{"formula": "La2Y2In3", "sg": "Cmmm", "xc": "r²SCAN", "net magnetic moment μ [μB per atom]": 0.0}
{"formula": "type IV GdKO12P4", "xc": "r²SCAN", "net magnetic moment μ [μB per atom]": 0.4}